Simulation summary

molecular O2 trapped interstitially in an amorphous In/Ga/Zn oxide, In:Ga:Zn = 2:1:2, charge -2, as a peroxide ion, with O bonded to Zn at 1.98 Å, In at 2.34 Å, and O bonded to Ga at 1.90 Å, In at 2.31 Å / r²SCAN (remark: a learned potential made the glass) / O-O bond length: 1.498 Å / highest harmonic wavenumber of the defect's atoms, with the host held: 840 cm-1 / mean Bader charge of that O: -0.73 e
molecular O2 trapped interstitially in an amorphous In/Ga/Zn oxide, In:Ga:Zn = 1:2:1, charge -2, as a peroxide ion, with O bonded to Ga at 1.87 Å, In at 2.13 Å, and O bonded to Zn at 1.97 Å, In at 2.54 Å / r²SCAN (remark: a learned potential made the glass) / O-O bond length: 1.510 Å / highest harmonic wavenumber of the defect's atoms, with the host held: 850 cm-1 / mean Bader charge of that O: -0.73 e
O_i in a-In-Ga-Zn-O (In:Ga:Zn = 4:1:1), charge 0, as a peroxide ion, with O bonded to In at 2.16 Å, In at 2.18 Å, and O bonded to Zn at 2.07 Å, In at 2.32 Å, In at 2.40 Å / r²SCAN (remark: a learned potential made the glass) / O-O bond length: 1.507 Å / highest harmonic wavenumber of the defect's atoms, with the host held: 843 cm-1 / mean Bader charge of that O: -0.73 e
O_i in a-In-Ga-Zn-O (In:Ga:Zn = 1:3:2), charge 0, as a peroxide ion, with O bonded to Ga at 1.87 Å, Zn at 2.06 Å, Zn at 2.44 Å, and O bonded to Zn at 1.94 Å, Zn at 1.99 Å / r²SCAN (remark: a learned potential made the glass) / O-O bond length: 1.485 Å / highest harmonic wavenumber of the defect's atoms, with the host held: 893 cm-1 / mean Bader charge of that O: -0.71 e
molecular O2 trapped interstitially in an amorphous In/Ga/Zn oxide, In:Ga:Zn = 5:1:6, charge 0, as a triplet O2 molecule, with O bonded to Zn at 2.27 Å, and O bonded to no metal / r²SCAN (remark: a learned potential made the glass) / O-O bond length: 1.232 Å / highest harmonic wavenumber of the defect's atoms, with the host held: 1377 cm-1 / mean Bader charge of that O: -0.12 e
molecular O2 trapped interstitially in an amorphous In/Ga/Zn oxide, In:Ga:Zn = 1:4:1, charge -2, as a peroxide ion, with O bonded to Ga at 1.90 Å, In at 2.27 Å, Zn at 2.39 Å, and O bonded to Ga at 2.00 Å, In at 2.11 Å, Zn at 2.49 Å / r²SCAN (remark: a learned potential made the glass) / O-O bond length: 1.453 Å / highest harmonic wavenumber of the defect's atoms, with the host held: 923 cm-1 / mean Bader charge of that O: -0.72 e
interstitial O in amorphous InGaZnO4 (cooled at 270 K/ps), charge 0, as a peroxide ion, with O bonded to In at 2.17 Å, In at 2.23 Å, In at 2.24 Å, and O bonded to Ga at 1.90 Å, In at 2.25 Å / r²SCAN (remark: a learned potential made the glass) / O-O bond length: 1.499 Å / highest harmonic wavenumber of the defect's atoms, with the host held: 872 cm-1 / mean Bader charge of that O: -0.70 e
self-trapped-hole peroxide center with net charge +2 in amorphous In-Ga mixed oxide ([In]:[Ga] = 2:1), charge +2, as a peroxide ion, with O bonded to In at 2.13 Å, In at 2.21 Å, and O bonded to In at 2.14 Å, In at 2.24 Å / r²SCAN (remark: a learned potential made the glass) / O-O bond length: 1.485 Å / highest harmonic wavenumber of the defect's atoms, with the host held: 877 cm-1 / mean Bader charge of that O: -0.71 e
molecular O2 trapped interstitially in an amorphous In/Ga/Zn oxide, In:Ga:Zn = 3:2:1, charge 0, as a triplet O2 molecule, with O bonded to In at 2.50 Å, and O bonded to no metal / r²SCAN (remark: a learned potential made the glass) / O-O bond length: 1.224 Å / highest harmonic wavenumber of the defect's atoms, with the host held: 1448 cm-1 / mean Bader charge of that O: -0.08 e
O2 interstitial in amorphous Ga-Zn oxide with a cation ratio of Ga:Zn = 1:5, charge 0, as a triplet O2 molecule, with O bonded to Zn at 2.29 Å, and O bonded to Zn at 2.44 Å / r²SCAN (remark: a learned potential made the glass) / O-O bond length: 1.216 Å / highest harmonic wavenumber of the defect's atoms, with the host held: 1483 cm-1 / mean Bader charge of that O: -0.09 e
O2 interstitial in amorphous In-Zn oxide with a cation ratio of In:Zn = 2:1, charge -2, as a peroxide ion, with O bonded to Zn at 1.95 Å, In at 2.22 Å, Zn at 2.37 Å, and O bonded to In at 2.18 Å, In at 2.22 Å, Zn at 2.27 Å / r²SCAN (remark: a learned potential made the glass) / O-O bond length: 1.454 Å / highest harmonic wavenumber of the defect's atoms, with the host held: 918 cm-1 / mean Bader charge of that O: -0.71 e
self-trapped holes (a peroxide at charge +2) in amorphous In2O3, charge +2, as a peroxide ion, with O bonded to In at 2.15 Å, In at 2.30 Å, and O bonded to In at 2.15 Å, In at 2.20 Å / r²SCAN (remark: a learned potential made the glass) / O-O bond length: 1.470 Å / highest harmonic wavenumber of the defect's atoms, with the host held: 888 cm-1 / mean Bader charge of that O: -0.69 e
O2 interstitial in amorphous In-Zn oxide with a cation ratio of In:Zn = 5:1, in charge state 0, as molecular O2 with triplet spin and no metal–oxygen bonds / r²SCAN (remark: a learned potential made the glass) / O-O bond length: 1.211 Å / highest harmonic wavenumber of the defect's atoms, with the host held: 1522 cm-1 / mean Bader charge of that O: -0.08 e
O_i in a-In-Ga-Zn-O (In:Ga:Zn = 3:1:1), charge 0, as a peroxide ion, with O bonded to Zn at 1.97 Å, Ga at 2.04 Å, and O bonded to In at 2.09 Å, In at 2.19 Å / r²SCAN (remark: a learned potential made the glass) / O-O bond length: 1.457 Å / highest harmonic wavenumber of the defect's atoms, with the host held: 932 cm-1 / mean Bader charge of that O: -0.69 e
self-trapped holes (a peroxide at charge +2) in amorphous In-Ga-Zn oxide (In:Ga:Zn = 1:3:6), charge +2, as a peroxide ion, with O bonded to Zn at 2.00 Å, Ga at 2.04 Å, Zn at 2.38 Å, and O bonded to Zn at 2.00 Å, Zn at 2.19 Å, Zn at 2.27 Å / r²SCAN (remark: a learned potential made the glass; the holes would rather be in the valence band) / O-O bond length: 1.513 Å / highest harmonic wavenumber of the defect's atoms, with the host held: 761 cm-1 / mean Bader charge of that O: -0.71 e
O_i in a-In-Ga-Zn-O (In:Ga:Zn = 2:1:1), charge 0, as a peroxide ion, with O bonded to In at 2.25 Å, In at 2.38 Å, In at 2.43 Å, and O bonded to In at 2.27 Å, Ga at 2.34 Å, In at 2.47 Å / r²SCAN (remark: a learned potential made the glass) / O-O bond length: 1.476 Å / highest harmonic wavenumber of the defect's atoms, with the host held: 889 cm-1 / mean Bader charge of that O: -0.72 e
oxygen interstitial defect in a-In-Ga-O, In/Ga = 1/2, charge 0, as a peroxide ion, with O bonded to Ga at 1.90 Å, Ga at 1.97 Å, and O bonded to In at 2.15 Å, In at 2.26 Å / r²SCAN (remark: a learned potential made the glass) / O-O bond length: 1.458 Å / highest harmonic wavenumber of the defect's atoms, with the host held: 923 cm-1 / mean Bader charge of that O: -0.70 e
oxygen interstitial defect in a-In-Ga-O, In/Ga = 3/1, charge 0, as a peroxide ion, with O bonded to Ga at 2.07 Å, In at 2.25 Å, In at 2.61 Å, and O bonded to In at 2.05 Å, In at 2.19 Å / r²SCAN (remark: a learned potential made the glass) / O-O bond length: 1.464 Å / highest harmonic wavenumber of the defect's atoms, with the host held: 911 cm-1 / mean Bader charge of that O: -0.71 e
oxygen interstitial defect in a-In-Zn-O, In/Zn = 1/3, charge 0, as a peroxide ion, with O bonded to Zn at 1.94 Å, Zn at 2.08 Å, Zn at 2.15 Å, and O bonded to Zn at 1.99 Å, Zn at 2.14 Å, Zn at 2.29 Å / r²SCAN (remark: a learned potential made the glass) / O-O bond length: 1.475 Å / highest harmonic wavenumber of the defect's atoms, with the host held: 878 cm-1 / mean Bader charge of that O: -0.71 e
O interstitial defect in amorphous Ga2O3, charge 0, as a peroxide ion, with O bonded to Ga at 2.14 Å, Ga at 2.16 Å, and O bonded to Ga at 1.84 Å / r²SCAN (remark: a learned potential made the glass) / O-O bond length: 1.473 Å / highest harmonic wavenumber of the defect's atoms, with the host held: 904 cm-1 / mean Bader charge of that O: -0.71 e
self-trapped holes (a peroxide at charge +2) in amorphous In-Ga-Zn oxide (In:Ga:Zn = 2:1:3), charge +2, as a peroxide ion, with O bonded to Zn at 2.03 Å, In at 2.19 Å, In at 2.32 Å, and O bonded to In at 2.18 Å, In at 2.28 Å, In at 2.46 Å / r²SCAN (remark: a learned potential made the glass; the holes would rather be in the valence band) / O-O bond length: 1.514 Å / highest harmonic wavenumber of the defect's atoms, with the host held: 814 cm-1 / mean Bader charge of that O: -0.72 e
self-trapped-hole peroxide center with net charge +2 in amorphous In-Ga mixed oxide ([In]:[Ga] = 1:1), charge +2, as a peroxide ion, with O bonded to Ga at 1.87 Å, In at 2.18 Å, and O bonded to Ga at 1.93 Å, In at 2.59 Å / r²SCAN (remark: a learned potential made the glass) / O-O bond length: 1.476 Å / highest harmonic wavenumber of the defect's atoms, with the host held: 887 cm-1 / mean Bader charge of that O: -0.71 e
interstitial O in amorphous In-Zn oxide (In:Zn = 1:5), charge 0, as a peroxide ion, with O bonded to Zn at 1.96 Å, Zn at 2.01 Å, Zn at 2.17 Å, and O bonded to Zn at 2.05 Å, In at 2.20 Å / r²SCAN (remark: a learned potential made the glass) / O-O bond length: 1.520 Å / highest harmonic wavenumber of the defect's atoms, with the host held: 819 cm-1 / mean Bader charge of that O: -0.72 e
molecular O2 trapped interstitially in an amorphous In/Ga/Zn oxide, In:Ga:Zn = 1:1:2, charge -2, as a peroxide ion, with O bonded to Ga at 2.13 Å, In at 2.26 Å, and O bonded to Zn at 2.07 Å, In at 2.19 Å, Zn at 2.24 Å / r²SCAN (remark: a learned potential made the glass) / O-O bond length: 1.481 Å / highest harmonic wavenumber of the defect's atoms, with the host held: 875 cm-1 / mean Bader charge of that O: -0.71 e